Simulation summary

indium gallium zinc oxide (InGaZnO4) [P2/m], Mg substituting for Zn neighboring F in an interstitial position, Ga and Zn ordered in rows, charge 0, spin 1/2, about C1 symmetry, nucleus: Ga with 4 O at 1.81 to 1.86 Å, 1.81 Å from the atom with the most spin / r²SCAN on HSE06 geometries (remark: a lower, rearranged state exists; the isotropic part lacks core polarization; in a test radical the isotropic part was over 25% off the all-electron value) / isotropic ⁶⁹Ga hyperfine coupling a -77.3 MHz / axial ⁶⁹Ga hyperfine coupling b (A∥ = a + 2b) 0.13 MHz
SiO2 on Si(001), O vacancy (charge 0; 5.3 Å into the amorphous SiO2 from the interface; nearest its centre are Si at 1.4 Å, Si at 1.4 Å and O at 2.1 Å) in a stack / PBEsol on HSE06 geometries (remark: atoms' shifts narrowly missed their lab check; one small model of the interface) / initial-state O 1s binding-energy shift caused by the defect (one atom 3.9 Å from the defect's centre) -0.02 eV
Hf [P63/mmc], O bound to a monovacancy, relative to the vacancy-free host, O adjacent to 5 Hf, H2O as O source and H2 as by-product / r2SCAN (remark: not checked against measurements; a site further from the vacancy may bind it more) / solution energy (without zero-point energy) -1.04 eV / solution energy (with zero-point energy) -1.27 eV
MoOCl4 adsorbed on H-terminated Si(100)-(2×1) with one H per dimer atom, coverage 0.85 per nm², reacted: split into MoCl4 (on H) and O (on Si), 1 Mo-O bond opened / RPBE-D3//r²SCAN+rVV10 (remark: not checked against measurements; other products may be lower) / reactive adsorption energy from the gas (negative if exothermic) -1.68 eV